DFT results

We ran PBE0 on a complex of substitutional Y on the Hf site and a F interstitial defect (Y$_{Hf}$–F$_{i}$) in baddeleyite-type hafnium oxide (remark: the host may rearrange around Y_Hf–F_i(-1); Y_Hf–F_i can rearrange into a lower defect; the host may rearrange around F_i(0); F_i can rearrange into a lower defect) and found that its E$_b$ for (Y$_{Hf}$–F$_{i}$)′ formed from Y$_{Hf}$′ + F$_{i}^{×}$ (energy cost of separating the pair) is 0.58 eV.